AlMn₂Pt₉ [P4/mmm, #123]
functional: DFT (r2SCAN)
principal component of the electric field gradient at the manganese site: -0.10 ×10²¹ V/m²
Mn quadrupolar asymmetry parameter ηQ: 0.00
size of the Mn NMR quadrupolar coupling CQ: 0.772 MHz
frequency of the uppermost Mn NQR line: 0.232 MHz
principal component of the electric field gradient at the aluminum site: -0.20 ×10²¹ V/m²
Al quadrupolar asymmetry parameter ηQ: 0.00

B₂FeIr₅Mg₂ [P4/mbm, #127]
functional: DFT (r2SCAN)
principal component of the electric field gradient at the magnesium site: -0.43 ×10²¹ V/m²
Mg quadrupolar asymmetry parameter ηQ: 0.51
size of the Mg NMR quadrupolar coupling CQ: 2.07 MHz
frequency of the uppermost Mg NQR line: 0.594 MHz
principal component of the electric field gradient at the iron site: 0.55 ×10²¹ V/m²
Fe quadrupolar asymmetry parameter ηQ: 0.62

CoCrTe₆ [R3̄, #148]
functional: DFT (r2SCAN)
principal component of the electric field gradient at the cobalt site: 0.71 ×10²¹ V/m²
Co quadrupolar asymmetry parameter ηQ: 0.17
size of the Co NMR quadrupolar coupling CQ: 7.16 MHz
frequency of the uppermost Co NQR line: 1.53 MHz
principal component of the electric field gradient at the chromium site: 0.35 ×10²¹ V/m²
Cr quadrupolar asymmetry parameter ηQ: 0.65

Ba₂GaGe₃Pd₄ [P4̄m2, #115]
functional: DFT (r2SCAN)
principal component of the electric field gradient at the barium site: 2.25 ×10²¹ V/m²
Ba quadrupolar asymmetry parameter ηQ: 0.45
size of the Ba NMR quadrupolar coupling CQ: 12.8 MHz
frequency of the uppermost Ba NQR line: 6.62 MHz
principal component of the electric field gradient at the gallium site: -0.76 ×10²¹ V/m²
Ga quadrupolar asymmetry parameter ηQ: 0.00

ScRhAl [Imma]
functional: DFT (r2SCAN)
principal component of the electric field gradient at the scandium site: -0.53 ×10²¹ V/m²
Sc quadrupolar asymmetry parameter ηQ: 0.98
size of the Sc NMR quadrupolar coupling CQ: 2.80 MHz
frequency of the uppermost Sc NQR line: 0.538 MHz
principal component of the electric field gradient at the rhodium site: -10.1 ×10²¹ V/m²
Rh quadrupolar asymmetry parameter ηQ: 0.73

Nb₂Ta₂Tc [I4/mmm, #139]
functional: DFT (r2SCAN)
principal component of the electric field gradient at the niobium site: 2.34 ×10²¹ V/m²
Nb quadrupolar asymmetry parameter ηQ: 0.00
size of the Nb NMR quadrupolar coupling CQ: 18.1 MHz
frequency of the uppermost Nb NQR line: 3.02 MHz
principal component of the electric field gradient at the technetium site: -3.99 ×10²¹ V/m²
Tc quadrupolar asymmetry parameter ηQ: 0.00

MgCrSi2O6 [Pbca]
functional: r2SCAN+U
principal component of the electric field gradient at the magnesium site: -0.66 ×10²¹ V/m²
Mg quadrupolar asymmetry parameter ηQ: 0.69
size of the Mg NMR quadrupolar coupling CQ: 3.17 MHz
frequency of the uppermost Mg NQR line: 0.882 MHz
principal component of the electric field gradient at the chromium site: -4.64 ×10²¹ V/m²
Cr quadrupolar asymmetry parameter ηQ: 0.54

La5ScMg6 [Cmmm]
functional: DFT (r2SCAN)
principal component of the electric field gradient at the scandium site: 0.38 ×10²¹ V/m²
Sc quadrupolar asymmetry parameter ηQ: 0.31
size of the Sc NMR quadrupolar coupling CQ: 2.02 MHz
frequency of the uppermost Sc NQR line: 0.428 MHz

NiGa2Se4 [P-3m1]
functional: r2SCAN+rVV10
principal component of the electric field gradient at the nickel site: 1.47 ×10²¹ V/m²
Ni quadrupolar asymmetry parameter ηQ: 0.16
size of the Ni NMR quadrupolar coupling CQ: 5.77 MHz
frequency of the uppermost Ni NQR line: 2.90 MHz
principal component of the electric field gradient at the gallium site: -5.95 ×10²¹ V/m²
Ga quadrupolar asymmetry parameter ηQ: 0.03

NiO₄STl [P2₁/m, #11]
functional: r2SCAN+U
principal component of the electric field gradient at the thallium site: -41.5 ×10²¹ V/m²
Tl quadrupolar asymmetry parameter ηQ: 0.14
principal component of the electric field gradient at the nickel site: -5.50 ×10²¹ V/m²
Ni quadrupolar asymmetry parameter ηQ: 0.42
size of the Ni NMR quadrupolar coupling CQ: 21.5 MHz
frequency of the uppermost Ni NQR line: 11.1 MHz

Na₃Rh₃S₈Ti [R3̄m, #166]
functional: DFT (r2SCAN)
principal component of the electric field gradient at the titanium site: 0.83 ×10²¹ V/m²
Ti quadrupolar asymmetry parameter ηQ: 0.00
size of the Ti NMR quadrupolar coupling CQ: 4.93 MHz
frequency of the uppermost Ti NQR line: 1.06 MHz

ThCo2SiC [Cmcm]
functional: DFT (r2SCAN)
principal component of the electric field gradient at the thorium site: -22.4 ×10²¹ V/m²
Th quadrupolar asymmetry parameter ηQ: 0.13
size of the Th NMR quadrupolar coupling CQ: 1682 MHz
frequency of the uppermost Th NQR line: 503 MHz
principal component of the electric field gradient at the cobalt site: 2.83 ×10²¹ V/m²
Co quadrupolar asymmetry parameter ηQ: 0.17

Ac₂LiO₆Ru [C2/m, #12]
functional: DFT (r2SCAN)
principal component of the electric field gradient at the ruthenium site: 0.61 ×10²¹ V/m²
Ru quadrupolar asymmetry parameter ηQ: 0.67
size of the Ru NMR quadrupolar coupling CQ: 6.79 MHz
frequency of the uppermost Ru NQR line: 1.90 MHz

Cs₂GeS₄ [C2/m, #12]
functional: r2SCAN+rVV10
principal component of the electric field gradient at the germanium site: -10.7 ×10²¹ V/m²
Ge quadrupolar asymmetry parameter ηQ: 0.35
size of the Ge NMR quadrupolar coupling CQ: 50.9 MHz
frequency of the uppermost Ge NQR line: 8.41 MHz

AlTe [Fmm2]
functional: r2SCAN+rVV10
principal component of the electric field gradient at the aluminum site: -3.36 ×10²¹ V/m²
Al quadrupolar asymmetry parameter ηQ: 0.01
size of the Al NMR quadrupolar coupling CQ: 11.9 MHz
frequency of the uppermost Al NQR line: 3.58 MHz
principal component of the electric field gradient at the tellurium site: -13.4 ×10²¹ V/m²
Te quadrupolar asymmetry parameter ηQ: 0.07

CsRb4F5 [C2/m]
functional: DFT (r2SCAN)
principal component of the electric field gradient at the cesium site: 3.30 ×10²¹ V/m²
Cs quadrupolar asymmetry parameter ηQ: 0.57
size of the Cs NMR quadrupolar coupling CQ: 0.274 MHz
frequency of the uppermost Cs NQR line: 0.057 MHz